Computed values

crystal & symmetry & system & method & distance from the Fe atom to its nearest neighbour, N (charge +2) [Å] & displacement of the Fe atom from the lattice site (charge +2) [Å] & distance from the Fe atom to its nearest neighbour, N (charge +1) [Å] & displacement of the Fe atom from the lattice site (charge +1) [Å] & distance from the Fe atom to its nearest neighbour, N (charge 0) [Å] & displacement of the Fe atom from the lattice site (charge 0) [Å] \\
\hline
ScAl7N8 & Cm & Fe on Al's site, an ordered alloy, on the 2a site with 4 N neighbours at a mean 1.91 Å & HSE06 & 1.80 & 0.04 & 1.84 & 0.02 & 1.93 & 0.01 \\